Computed values

SrMg$_3$Pt (space group P2$_1$/m) by r2SCAN meta-GGA -> interband part of Im ε(ω) at a photon energy of 3 eV 5.6, interband part of Im ε(ω) at a photon energy of 5 eV 2.7